First-principles data

Task: estimate the DFT-r2SCAN result for Cl trapped at a vacancy of Al in TiAl3 (space group I4/mmm) (the lowest of the inequivalent Al sites) (remark: not checked against measurements).
Answer: log10 of the vacancy-to-host-atom ratio at which half of the chlorine is trapped at 100 °C -67.1, log10 of the vacancy-to-host-atom ratio at which half of the chlorine is trapped at 400 °C -37.5 and log10 of the vacancy-to-host-atom ratio at which half of the chlorine is trapped at 800 °C -23.7